First-principles data

Br6 Cs2 Pb1 (space group #225) was studied in r2SCAN+rVV10, where its mean atoms-in-molecules (AIM) charge on Cs equals 0.86 e, its mean atoms-in-molecules (AIM) charge on Pb equals 1.44 e and its mean atoms-in-molecules (AIM) charge on Br equals -0.53 e.